We ran SCAN+rVV10 on RuPtPdCu (F-43m) (on the lattice of FePtPdCu) and found that its density of states within about 0.2 eV of the Fermi level is 0.754 states/eV per atom, its mean Fermi velocity is 2.745 10⁵ m/s, its spin polarisation near the Fermi level is -17.49 % and its largest spin moment on one atom is 1.916 μB.
We ran PBEsol on D019 Fe3Ga (spins parallel) and found that its density of states within about 0.2 eV of the Fermi level is 0.782 states/eV per atom, its spin polarisation near the Fermi level is 8.08 % and its largest spin moment on one atom is 2.132 μB. Experimentally, Fe3Ga (Fm-3m) has an ordered moment of 2.18 μB (for Fe, 298 K, site D).
When VSi4C5 (R3m) is calculated with EV93, the density of states within about 0.2 eV of the Fermi level is 0.166 states/eV per atom, the spin polarisation near the Fermi level is 0.24 % and the largest spin moment on one atom is 0.683 μB.
When Sr2Pt4Ga3Al (P-4m2) (+2% uniaxial strain along [001], other dimensions held) is calculated with MGGAC, the density of states within about 0.2 eV of the Fermi level is 0.467 states/eV per atom.
When niobium monoselenide (P6_3/mmc) (on the lattice of NbS) is calculated with LDA, the density of states within about 0.2 eV of the Fermi level is 0.594 states/eV per atom and the mean Fermi velocity is 5.644 10⁵ m/s.
We ran HISS on FeCo4Pt (P6/mmm) (remark: doubtful: the cells may be in different spin or electronic states, so their differences needn't come from the stated change) and found that its density of states within about 0.2 eV of the Fermi level is 0.333 states/eV per atom and its spin polarisation near the Fermi level is -40.15 %.
We ran LDA on Sb2GaPAs2 (Imm2) (on the lattice of In2GaPAs2) and found that its density of states within about 0.2 eV of the Fermi level is 0.543 states/eV per atom.
When antimony(III) telluride (R-3m) (-1.5% biaxial strain in the (10-10) plane) is calculated with LDA, the density of states within about 0.2 eV of the Fermi level is 0.321 states/eV per atom.